tetragonal Zn<sub>3</sub>Ni<sub>4</sub>Ge (No. 139), (100) face, 5.7 Å slab by LDA => work function 4.47 eV
orthorhombic MoZrSi (No. 62), (001) face, 8.2 Å slab by r2SCAN => work function 4.10 eV
cubic ZnAu<sub>2</sub>Sc (No. 225), (110) face, 9.2 Å slab by r2SCAN+D3(BJ)-ATM => work function 4.05 eV
Ta7Mo (I4/mmm), (100) surface, 11.5 Å film by LDA => work function 4.57 eV
rhombohedral Al<sub>6</sub>Ag (No. 166), (11-20) face, 5.7 Å slab by r2SCAN => work function 4.23 eV
CTa<sub>2</sub>, (11-20) slab, about 8 Å thick, with chromium in place of the outermost tantalum by PBEsol => work function 4.27 eV
monoclinic PtRuO<sub>4</sub> (No. 14), (010) face, 9.0 Å slab by TM => work function 6.18 eV
tetragonal Ni<sub>8</sub>P (No. 139), (110) face, 10.3 Å slab by HSE12s (remark: doubtful) => work function 4.29 eV
L12 Rh<sub>3</sub>Sc, (311) face, 3.5 Å slab by HISS => work function 3.84 eV
orthorhombic gadolinium tritelluride (No. 63), two-dimensional structure, thickness of 2 layers by HSE06+D3(BJ) (remark: doubtful: this k-mesh is coarse for a metal) => work function 5.07 eV
tetragonal Sn<sub>2</sub>Rh (No. 140), (101) face, 8.5 Å slab by rev-vdW-DF2 => work function 4.59 eV
monoclinic Al<sub>2</sub>Ga<sub>5</sub>Zn<sub>4</sub> (No. 12), (001) face, 12.1 Å slab by LDA => work function 4.40 eV